We ran HISS on V_O near the a-HfO2/a-InGaZnO4 interface (0.8 Å deep in the a-HfO2 layer measured from interface 1, bonded to 1 Ga, 2 Hf and 1 Zn) (remark: one site in one model; a nearby site is lower; a lower state of another sort isn't counted; includes a wider rearrangement of the stack; not converged with the cell's size; a lower structure may be missing; the same calculation in HSE06 missed its lab check) and found that its disproportionation energy U_eff for 2 D^q → D^(q+1) + D^(q−1), q = +1 is -1.15 eV.
We ran r2SCAN+rVV10 on GeH4 adsorbed on bare Si(100) in the p(2×2) buckled-dimer reconstruction (surface cell area 1.18 nm²) and found that its Δμ per cell on adsorption (positive for positive end outward) is 0.32 e Å, its zero-point vibrational energy correction to E_ads is 0.02 eV and its ΔS_ads (harmonic, 250 °C, 1 bar) is -126 J/(mol K).
We ran transition-state theory on r2SCAN+rVV10 on the ligand transfer F* + AlCl(CH3)2 → CH3* + AlFCl(CH3), which hands CH3 to a top Hf atom (originally bonded to 5 F and 3 O; already with 1 CH3 in place of as many F) on fluorinated (-111) surface of monoclinic HfO2 with 18.3 F atoms per nm² (1.31 nm² supercell) (remark: this method missed its lab check on barriers; a higher saddle may lie on the way; a lower path may exist; a surface atom is also pulled from its site; the barrier may be largely the molecule's release from another site; the products lie above the transition state; the starting surface has a lower form; the surface is metastable, as it has a lower form) and found that its log10(rate/s⁻¹) per free site, from the gas at 1 Torr and 350 °C is -1.0, its log10 of the rate constant (s⁻¹) from the adsorbed state at 150 °C is -4.8, its log10 of the rate constant (s⁻¹) from the adsorbed state at 250 °C is -1.5 and its log10 of the rate constant (s⁻¹) from the adsorbed state at 350 °C is 0.8.
When the dissociative attachment process e + GeF3 → F + GeF2⁻ in the gas phase is calculated with B2GP-PLYP-D3(BJ)//ωB97X-D3(BJ) (remark: not checked against measurements), the thermodynamic threshold energy at 0 K is 2.13 eV.